Computed values

rev-vdW-DF2 predicts that the band of the O-H stretch of hydrogen-bonded OH bonded to Ge (the higher in wavenumber of 2 such; one mode per cell) at the reacting site after the step Ge-O-H* + Hf(NMe2)4 → Ge-O-Hf(NMe2)3* + HNMe2 (earlier: GeCl4 binds at O-H and loses Cl as HCl, then H2O replaces the grafted group's Cl with OH, releasing HCl (three times)) on α-cristobalite SiO2(101) with 4.9 single silanols per nm² (1.6 nm² cell) (remark: not checked against measurements; the product may have lower forms) has a per-cell infrared absorption intensity for light polarized normal to the surface of 27 km/mol.